Simulation summary

Ga2AlB2As5 (R3m), neutral Ga vacancy (site 1 of 2), 30-atom cell
functional: DFT-HSE06
computed energy gap between occupied and unoccupied states: 0.000 eV

Co2 Ni4 Pt1 (Imm2, orthorhombic)
functional: AM05
net spin moment: 0.9 Bohr magnetons per atom

GeBiSbTe4 (C2/m)
functional: r2SCAN+rVV10
volume: 32 Å³ per atom

Ga1 In2 Se1 Te2 (I4mm, tetragonal), neutral tellurium monovacancy (V<sub>Te</sub>) (next to 4 Ga and 2 In), 30-atom supercell, referenced to the pure elements
functional: PET-OMAD-S (machine-learned potential)
defect formation energy: 1.2 eV

In1 Li1 O6 Si2 (001) surface (C2/c, monoclinic), 10.1-Å-thick slab
functional: DFT-HSE06
surface formation energy: 1.3 J m⁻²

Li2PtH6 (Fm-3m), (111) surface, 7.6 Å film
functional: DFT-r2SCAN
CBM depth below vacuum: 2.6 eV

Cu2 Mo1 Se4 (I-42m, tetragonal)
functional: DFT-r2SCAN
remark: doubtful: it includes the strain energy of another functional's geometry
E<sub>f</sub>: -0.4 eV/atom

CaTi2O4-type MgAl<sub>2</sub>O<sub>4</sub>, zinc-for-magnesium substitution (Zn<sub>Mg</sub>), 1 of 6 replaced
functional: DFT-HSE06
substitution energy E<sub>sub</sub>: 2.9 eV

monazite-type CaSeO4 (P21/c), N substituting for O (site 4 of 4), 1 in 16
functional: DFT-HSE06
substitution energy E<sub>sub</sub>: 4.8 eV

Al1 La2 O1 Sr1 (P2/m, monoclinic), nitrogen-for-oxygen substitution (N<sub>O</sub>), 1 of 6 replaced
functional: DFT-r2SCAN
substitution energy E<sub>sub</sub>: 2.8 eV

Nb1 Si2 (P3<sub>1</sub>12, trigonal), neutral niobium monovacancy (V<sub>Nb</sub>), calculated in a cell of 27 atoms
functional: DFT-PBEsol
electronic DOS in a window of about ±0.4 eV centered on the Fermi energy: 0.325 states/eV per atom

Al3 Co1 La3 Si2 (10-10) surface (P-62m, hexagonal), 12.2-Å-thick slab
functional: DFT-r2SCAN
mean nearest-neighbor separation: 2.717 angstrom
slab thickness d between the centres of the outermost atoms: 11.11 angstrom
minimum nearest-neighbour distance: 2.600 angstrom